Simulation summary

Formula & Space group & Theory & R2SCAN gap with the coupling [eV] \\
\hline
TiNb$_{2}$O$_{7}$ & No. 1 & r2SCAN + SOC & 2.60 \\